Computed values

formula & system & functional & remark & result \\
\hline
the aqueous cleavage of the Si-O bond of Si(CH3)-O at a corner of the cage Si4O6, whose other corners bear H (a cluster model of a low-k organosilicate) by water (helped by H3PO4) & 3 further explicit waters, etchant at 1 mol/L, direct path with no adduct & ωB97M-V/C-PCM//B3LYP-D4 & this method missed its lab check; the change with temperature is unreliable & log10 of the pseudo-first-order Eyring rate constant per bond in s⁻¹ at 80 °C and 1 mol/L etchant -0.4; log10 of the pseudo-first-order Eyring rate constant per bond in s⁻¹ at 160 °C and 1 mol/L etchant 0.1 \\
freestanding WSe2 monolayer with adsorbed H2O2 & intact molecule, surface coverage 0.66 nm^-2 & r2SCAN+rVV10 & - & substrate deformation energy E_def,sub 0.00 eV; deformation energy of the adsorbate 0.01 eV; interaction term of the adsorption energy, with adsorbate and surface in their deformed geometries -0.24 eV; non-local dispersion part of the adsorption energy -0.12 eV; ZPE change on adsorption 0.02 eV; harmonic wavenumber of the highest-frequency adsorbate mode 3680 cm⁻¹ \\
amorphous Si3N4 with 4.3 NH2 and 4.3 NH per 100 Å² of surface & tetrakis(dimethylamido)hafnium adsorbed on a full inhibitor layer of 2,2,6,6-tetramethyl-3,5-heptanedione (enol) (bound by Hthd + NH2* → C11H19O2* + NH3; 1.7 per nm²), less one molecule per cell,, 1.16 nm² surface unit cell & transition-state theory on HSE06-D3(BJ)//r2SCAN+rVV10 & not checked against measurements; one patch of a glass that a learned potential made; the reference layer relaxed to a lower form; the slab has a lower form; with estimated vibrations & molecular desorption activation energy from the local Arrhenius slope at 250 °C 1.02 eV; base-10 logarithm of the rate constant for desorption of the intact molecule in s⁻¹ at 150 °C 6.9; base-10 logarithm of the rate constant for desorption of the intact molecule in s⁻¹ at 250 °C 9.3; base-10 logarithm of the rate constant for desorption of the intact molecule in s⁻¹ at 350 °C 10.8 \\
attack of aqueous H3PO4 that severs the Zn–O bond of Zn(OH)(H2O)2–OZn(OH)(H2O)2 (a molecular model of indium, gallium, zinc or tin oxides such as IGZO or ITO) & extra explicit waters: 3, etchant: 1 M, path: new group binds to the metal first & ωB97M-V/SMD//B3LYP-D4 & this method missed its lab check; the metal has fewer neighbors than in many solids, so may react far more easily than its film; the metal may hold too few waters; ωB97M-V's barriers on metals are below measured ones; forms with a further bridge, which can be much lower, were left out & contribution of the gas-phase electronic energy to Δ‡G at T = 25 °C 147.5 kJ mol⁻¹; implicit solvation contribution to the free energy barrier at 25 °C -105.2 kJ mol⁻¹; vibrational zero-point term in the activation Gibbs energy at T = 25 °C -9.6 kJ mol⁻¹; thermal enthalpy term ΔH‡_therm of the Gibbs energy of activation at 25 °C -1.1 kJ mol⁻¹; entropy term (-TΔS) of the free energy barrier at 25 °C -0.1 kJ mol⁻¹ \\